* CF2 adsorbate on the clean (0001) surface of cobalt, non-dissociative adsorption, θ = 1.19 nm⁻²: r²SCAN+rVV10 (remark: at best metastable, as a reacted form is lower in r2SCAN+rVV10) Q_Bader(adsorbate), net -0.51 e, work function shift upon adsorption 0.18 eV, size of the Hirshfeld-partitioned spin moment on the adsorbed species 0.31 μ_B
* amorphous SiO2 with 4.1 F per nm², etch step (*O)2SiF2 + CHF3(g) → (*O)SiF3 + *OCHF2 (CHF3 breaking the Si-O back bond), at the Si that starts bonded to F at 1.56, F at 1.58, O at 1.60 and O at 1.61 Å, whose 1.61 Å bond breaks, 1.45 nm² cell: r²SCAN+rVV10 (remark: one patch of a glass that a learned potential made; one site of one small amorphous model; the surface is metastable, as it has a lower form; charges from the smooth valence density) Bader charge of the reacting O atom at the transition state -1.59 e, Bader charge of the reacting Si atom at the transition state 3.29 e, Bader charge of the reacting C atom at the transition state 1.67 e, Bader charge of the reacting F atom at the transition state -0.81 e
* CH3 overlayer on Ru(0001), A = 1.02 nm²: RPBE//rev-vdW-DF2 (remark: at best metastable in rev-vdW-DF2; a forced packing, past saturation) mean adsorption energy per adsorbate at 12.8 per nm² (negative values mean binding) -0.56 eV
* gaseous TiHCl2⁺, singlet, cation of: dichlorohydridotitanium: B2GP-PLYP-D3(BJ)//ωB97X-D3(BJ) (remark: a ground state's spin is unsure) ΔE(singlet → triplet) excluding zero-point energy 0.42 eV
* gas-phase reaction NI3 → NI2 + I: CCSD(T)//PBE0-D3(BJ) (remark: not checked against measurements) bond strength as the dissociation enthalpy at T = 298 K 100.6 kJ/mol
* gaseous chlorine (Cl2), Cl atom (bonded to Cl; one of 2 alike), isolated-molecule calculation: HSE06 ΔSCF on r²SCAN+rVV10 geometries Cl 2p3/2 XPS binding energy on the vacuum scale with single-line experimental calibration 207.90 eV, Cl 2p3/2 core-electron binding energy shift (ΔCEBE) relative to Cl bound to H in an isolated HCl molecule 0.51 eV
* Mo(NH2)(CO)4* dissociation to Mo(NH2)(CO)3* + CO* on β-Mo2N(001) (Mo/N termination): harmonic transition-state theory on r²SCAN+rVV10//rev-vdW-DF2 (remark: the same calculation in rev-vdW-DF2 missed its lab check on barriers) log10 k_fwd (s⁻¹) at 200 °C 12.1, log10 k_fwd (s⁻¹) at 300 °C 12.4, log10 k_fwd (s⁻¹) at 400 °C 12.6, log10 of the reverse rate constant in s⁻¹ at 300 °C, per site at unit coverages 9.4
* W–Pb pair (neutral atoms, isolated), state: lowest found, ratio: interaction energy / unscreened nuclear repulsion energy: scalar-relativistic r²SCAN (remark: not checked against measurements) interatomic screening function at 1 Å separation 0.00400, interatomic screening function at 1.1 Å separation 0.00283
* gaseous Al(N(CH3)2)2(dmap), 10 Pa in 100 Pa of N2, dmap: 1-dimethylamino-2-propoxide: unimolecular rate theory on PBE0-D3(BJ) (remark: the same calculation in ωB97M-V missed its lab check on main-group rates) log10 of the summed rate of all one-step unimolecular decomposition pathways in s⁻¹ at 100 °C -9.8, log10 of the summed rate of all one-step unimolecular decomposition pathways in s⁻¹ at 200 °C -5.0, log10 of the summed rate of all one-step unimolecular decomposition pathways in s⁻¹ at 300 °C -1.9, log10 of the summed rate of all one-step unimolecular decomposition pathways in s⁻¹ at 400 °C 0.4, T at which k_uni,tot = 0.01 s⁻¹ (one-step decomposition) 295 °C
* bare α-Al2O3(0001), ordered monolayer of the phosphonic acid C2H7O3P (R-PO(OH)2 → RPO3H* + H*, R = ethyl, H* on a surface anion), 2.56 molecules per nm², 1 per cell: rev-vdW-DF2 (remark: this kind of calculation missed its lab check; such changes were mostly too negative; protons moved, so the layer isn't quite the equation's product; includes a rearrangement of the surface) coating-induced vacuum level shift without band bending -0.47 eV
* dissociative electron capture by GaH(NH2)2 in the gas phase giving GaH(NH2) + NH2⁻: PBE0-D3(BJ)//ωB97X-D3(BJ) (remark: not checked against measurements) reaction threshold energy from thermochemistry at 0 K 3.21 eV
* Cl/Si(100)-(2×1) (1 ML, one Cl per dimer atom), O atom (in O2S; bonded to S, and to Si of the surface) of reacted SO2 (inserted into a surface Si-Si bond), surface coverage 0.85 nm⁻²: r²SCAN+rVV10 (remark: other products may be lower) length of the O–S bond 1.65 Å, d(O–Si_surf) 1.67 Å, height h above the top non-H atom of the adsorbate-free slab -1.0 Å
* self-trapped holes (a peroxide at charge +2) in amorphous In-Ga-Zn oxide (In:Ga:Zn = 1:2:1), on atoms within a few Å of an O site at the top of the valence band, originally bonded to Ga at 1.88 Å, Zn at 1.95 Å, Zn at 2.00 Å, Zn at 2.08 Å: HSE06 hybrid DFT (remark: a learned potential made the glass; not checked against measurements, and a related check on crystals missed; a single hole may be bound too weakly; one site in one model; includes a lasting rearrangement of the glass; a lower form of another sort isn't counted) effective two-electron correlation energy (U_eff) -1.57 eV
* interstitial F at the (112)[1-10] symmetric tilt grain boundary in C11b MoSi2, one solute atom per 0.82 nm²: r2SCAN meta-GGA (remark: not checked against measurements) free-surface minus interface segregation energy per solute atom (Rice-Wang, negative = embrittling), with the most stable site on either fracture surface -2.91 eV, change in ideal work of separation per area, solute in its most stable free-surface site on either side -0.57 J/m^2, FS segregation energy of the solute from an interstitial site in bulk MoSi2, minimum-energy site on either fracture surface (negative = bound) -6.16 eV
* amorphous In-Ga-Zn-O (In:Ga:Zn = 1:1:4), O atom (neighbours Ga at 1.81 Å (which has 4 O), Zn at 1.86 Å (4 O), Zn at 2.03 Å (5 O)), defect-free quenched configuration #1, spectral broadening 1 eV, measured ZnO peak used as the energy calibration standard: r²SCAN with a full core hole (remark: such values missed their lab check; a learned potential made the glass) O K-edge absorption threshold (taken at a cross-section of 0.25 Mb) 532.21 eV, E_centroid (O K-edge XAS, 528–548 eV) 538.66 eV, energy of the 1st of 4 peaks in the oxygen K-edge X-ray absorption spectrum 535.6 eV, energy of the 2nd of 4 peaks in the O K-edge XANES 538.8 eV, O K-edge XAS peak energy E_peak (3rd of 4) 541.5 eV, O K-edge XAS peak position (4th of 4 peaks) 545.3 eV
* AlRu in Pm-3m, unsupported 1.12-nm-thick nanosheet with (111) faces, made, 13-atomic-layer slab, Al termination on both surfaces, ordered Cl overlayer adsorbed on the upper one at a coverage of 6.5 atoms/nm²: PBEsol on rescaled r²SCAN geometries (remark: not checked against measurements) E_ads per Cl atom (vs. ½ Cl2, negative = exothermic, ZPE excluded) -2.49 eV
* decomposition of surface-bound CH3CH2I to surface-bound CH2CH2I and H on Mo(110) with 2.7 coadsorbed CH2CHCH2 per nm², A = 1.12 nm²: harmonic transition-state theory on r²SCAN+rVV10//rev-vdW-DF2 (remark: the same calculation in rev-vdW-DF2 missed its lab check on clean surfaces' barriers; the barrier may be too high, as the path starts above the reactants' lowest state; the saddle is mainly another motion than the bond's breaking; further bonds break past the saddle) log10 k_fwd (s⁻¹) at 200 °C 9.0, log10 k_fwd (s⁻¹) at 300 °C 9.6, log10 k_fwd (s⁻¹) at 400 °C 10.0, log10 of the reverse rate constant in s⁻¹ at 300 °C, per site at unit coverages 9.3
* PtPb4 in P4/nbm, r2SCAN structure: DFT (PBEsol) areal ballistic conductance for transport normal to the (001) plane 0.494 ×10¹⁵ S/m², areal ballistic conductance for transport normal to the (100) plane 0.460 ×10¹⁵ S/m², areal ballistic conductance for transport normal to the (110) plane 0.464 ×10¹⁵ S/m², areal ballistic conductance for transport normal to the (101) plane 0.502 ×10¹⁵ S/m², areal ballistic conductance for transport normal to the (111) plane 0.497 ×10¹⁵ S/m²
* the gas-phase dissociative ionization e⁻ + SiEt(NMe2)3 → Si(NMe2)3⁺ + C2H5 + 2 e⁻: r²SCAN-D4//ωB97X-D3(BJ) (remark: not checked against measurements) reaction threshold energy from thermochemistry at 0 K 8.35 eV
* Al substituting for Hf paired with an O vacancy at the 180° domain wall on (010) in polar orthorhombic (Pca2₁) Hf0.5Zr0.5O2, unchanged tetragonal pattern, no offset of the polar layers, alternating (001) cation layers, defect complex of charge +1 at (0, 0, 0) and (-0.25, -0.25, -0.25) in the nonpolar parent's unit cell, 3-coordinated O site, one complex per 53 Å² of domain wall: r²SCAN+rVV10 (remark: not checked against measurements; the defect partly reverses its neighbours; uncorrected for its images' field, which can attract the wall) magnitude of the energy change of the defect from one domain to the other 0.647 eV
* NH on Si-precovered (16.1 nm⁻²), Si-terminated CoSi2(111), A = 1.12 nm²: r²SCAN+rVV10//rev-vdW-DF2 (remark: the same calculation in rev-vdW-DF2 missed its lab check on clean surfaces) reaction energy of formation from gaseous NH3 and gaseous H2 0.54 eV, E_ads − E_ads(clean surface), positive if weaker 0.12 eV
* periodic bulk crystal of AgCl in Fm-3m, etch reaction AgCl(s) + CF3COOH(g) → Ag(CF3COO)(g) + HCl(g): HSE06-D3(BJ)//r²SCAN+rVV10 (remark: only r2SCAN+rVV10 has a lab check's verdict) overall energy of reaction per atom etched 2.95 eV
* P_S in a puckered GeS single layer without substrate: r²SCAN+rVV10 (remark: a lower bound, as the guest's own compounds aren't counted; not checked against measurements) ΔHf of the neutral defect, Ge-rich, P referenced to black P 1.42 eV, ΔHf of the neutral defect, S-rich, P referenced to black P 1.74 eV
* Al2Pt in Fm-3m, interstitial nitrogen atom, in equilibrium with N2 at 1 bar, compound phases excluded: PBEsol on rescaled r²SCAN geometries (remark: not checked against measurements; a lower, broken-up form of the interstitial isn't counted) log₁₀ ceq (dissolved N atoms per host atom, T = 100 °C) -19.2, log₁₀ ceq (dissolved N atoms per host atom, T = 400 °C) -12.4, log₁₀ ceq (dissolved N atoms per host atom, T = 800 °C) -9.2
* am-HfO2 with a surface OH concentration of 6.7 per nm², C atom (in C5H9O2; bonded to 2 O and C) of reacted tBuCOOH (split into C5H9O2 (on Hf) and H (on O)), surface coverage 0.84 nm⁻²: r²SCAN ΔSCF on r²SCAN+rVV10 geometries (remark: not checked against measurements; one small patch, and a learned potential made the glass; other products may be lower) initial-state part of the C 1s shift (relative to C bonded to 2 O and C in gaseous tBuCOOH) -0.16 eV
* amorphous Al2O3 on amorphous InGaZn4O7, Al on Zn's site with added H (charge +2; 2.2 Å into the amorphous InGaZn4O7 from the interface; nearest its centre are O at 1.6 Å, Zn at 2.1 Å and Al at 2.3 Å) in a stack: PBEsol on HSE06 geometries (remark: atoms' shifts narrowly missed their lab check; one small model of the interface; includes a wider rearrangement of the stack) defect-induced initial-state Zn 2p core-level shift for one atom 4.3 Å from the defect center 0.65 eV, defect-induced initial-state In 3d core-level shift for one atom 4.7 Å from the defect center 0.53 eV, defect-induced initial-state Al 2p core-level shift for one atom 4.8 Å from the defect center 0.32 eV, defect-induced initial-state O 1s core-level shift for one atom 4.9 Å from the defect center 0.38 eV
* F⁻-mediated splitting of Si(GeH3)F2-GeH3 (SiGe model cluster) at its Si–Ge bond under aqueous conditions, 1 M etchant, 3 more waters treated explicitly, associative channel, distinct from the lowest-lying path found: ωB97M-V/C-PCM//B3LYP-D4 (remark: this method missed its lab check; rough, as a constrained structure stands in for a saddle; ωB97M-V's barriers for Ge and SiGe are far above those from measured etch rates) overall free-energy barrier ΔG‡ (25 °C, largest climb from the reactants or any earlier minimum) 42.0 kJ/mol
* SiO2 on the polar faces of 4H-SiC (model 2), mean line of the regular Si atoms inside the amorphous SiO2 in a stack: r²SCAN ΔSCF on HSE06 geometries (remark: one small model of the interface; the frozen core made Si's shifts 12% too large in test molecules; includes this model's interface dipole) Si 2p BE shift (reference: mean peak position inside the 4H-SiC) 2.70 eV
* clean Al(111) surface, surface Al atom (bonded to 9 Al, and to Si of the adsorbate; 0.2 Å above the adsorbate-free surface's top heavy atom) beside intact adsorbed SiH2Cl2, surface coverage 0.91 nm⁻²: r²SCAN+rVV10 (remark: partly dissociated, with a bond stretched by over 18%; at best metastable, as a reacted form is lower) d_min(Al–Al) 2.81 Å, longest Al–Al bond length 2.96 Å, length of the Al-Si bond to the adsorbed species 2.52 Å
* amorphous In-Ga-Zn-O (In:Ga:Zn = 2:1:1), Zn atom (bonded to 4 O; 3.79 Å from the defect) at an O vacancy (charge 0; the missing O was bonded to 1 Ga and 2 Zn; nearest metals Ga at 1.6 Å, Zn at 1.6 Å, Zn at 2.8 Å, Zn at 3.0 Å and Zn at 3.3 Å): r2SCAN meta-GGA (remark: such values missed their lab check; a learned potential made the glass) C_Q(⁶⁷Zn) 20.4 MHz, asymmetry ηQ of the quadrupole coupling tensor 0.50
* ZrO2:(Y,F) in the polar Pca2₁ phase, 12.5% cation-site Y and 6.25% anion-site F, fully relaxed (zero stress), one Zr28Y4O60F4 SQS realization, single ferroelectric domain, Voigt axes 1 ∥ long lattice vector and 3 ∥ P counted from fluorite: r²SCAN+rVV10 (remark: not checked against measurements) piezoelectric charge coefficient (d33) -2.4 pm/V, piezoelectric charge coefficient (d31) -1.8 pm/V, piezoelectric charge coefficient (d32) -2.5 pm/V, piezoelectric charge coefficient (d15) -2.1 pm/V, piezoelectric charge coefficient (d24) 8.3 pm/V, d33,f piezo coefficient of a clamped thin film (c-axis direction) -3.85 pm/V
* a single Ru adatom on W(110) with Zn in a quarter of its top layer: transition-state theory on RPBE with r²SCAN+rVV10's prefactor (remark: not checked against measurements; the added element's arrangement is assumed) hop frequency per pathway in the easiest direction at 25 °C 7.6e-14 s⁻¹, hop frequency per pathway in the easiest direction at 100 °C 1e-08 s⁻¹, hop frequency per pathway in the easiest direction at 250 °C 0.0068 s⁻¹, hop frequency per pathway in the easiest direction at 400 °C 12 s⁻¹